Computed values

r2SCAN+rVV10 predicts that the reaction Si-O + HF → Si-F + H-O of one molecule with one Si-O bond in densified amorphous SiO2 (at one 1.63 Å bond picked as typical, with the attacked Si bonded to 4 O, and the leaving O to 2 Si at an angle of 131° to the bond, at the transition state) (remark: the glass is a bond-switching model; the highest of 2 saddles) has a wavenumber of the imaginary mode with the remaining glass immobilised of 476 cm-1, a Si–O distance (attacked atom to leaving atom) of 1.75 Å, a r(Si_attacked–F_molecule) of 1.96 Å, a F(molecule)–H(transferred) distance of 1.23 Å and an O(leaving)–H(transferred) distance of 1.14 Å.

a collision-limit estimate on ωB97M(2)//PBE0-D3(BJ) gives the gas-phase reaction Os(CO)3 → Os(CO)2 + CO (remark: not checked against measurements; spin-orbit coupling is treated only roughly; a ground state's spin is unsure) an upper-bound log10 k(p→∞) at 200 °C, with k in s⁻¹ of -6.6, an upper-bound log10 k(p→∞) at 300 °C, with k in s⁻¹ of -2.6 and an upper-bound log10 k(p→∞) at 400 °C, with k in s⁻¹ of 0.3.

HSE06 on r2SCAN geometries gives an In atom (bonded to 6 O at 2.09 to 2.32 Å) in In-Ga-Zn oxide (amorphous, 1:3:2 metal atomic ratio) (non-defective cell, melt-quench realization 3) (remark: such values missed their lab check, which had only other elements; a learned potential made the glass) a nuclear quadrupole interaction constant C_Q(¹¹⁵In) of -150 MHz.

CCSD(T)//ωB97X-D3(BJ) gives the gas-phase dissociative ionization e⁻ + SiMeEt → SiEt + CH3⁺ + 2 e⁻ (remark: not checked against measurements) a thermochemical reaction threshold ΔE(0 K) of 12.95 eV.